- Ca2LaSbO6 (P21/c, #14), (001) facet, 8.2 Å film: PBEsol+D3 (remark: doubtful: the cells may differ in a second way, such as a distortion that only some of them made, so their differences needn't come from the stated change) ionization energy 4.4 eV
- SnGeSi4 (I-4m2, #119): PET-OMat-S (machine-learned potential) lowest optical phonon at the zone centre (negative if imaginary) 80.86 cm⁻¹
- Mg11MnB4N12 (Amm2, #38), far pair: GGA-PBEsol (remark: doubtful: the cell, or its vacuum, may be too small for this result) interaction energy of the pair (negative for attraction) 0.065 eV
- FeSeS (P21/c), neutral S interstitial, 24-atom cell, from the pure elements: r2SCAN meta-GGA formation energy 5.1 eV
- Ir4Rh3 (I4/mmm, #139), (001) facet, 13.3 Å film: vdW-DF2 work function 5.4 eV
- Ga8TeSe5S2 (P1), neutral Ga vacancy (site 3 of 8), 32-atom cell, from the pure elements: N12 (remark: doubtful: it includes the strain energy of another functional's geometry) formation energy 2.1 eV
- SrGe2I6 (C2/m, #12): r2SCAN+rVV10 formation energy -1.1 eV/atom
- Cr3Si-type Nb3Al, Pd_Al defect, 1 in 16: AM05 density of states within about 0.4 eV of the Fermi level 1.222 states/eV per atom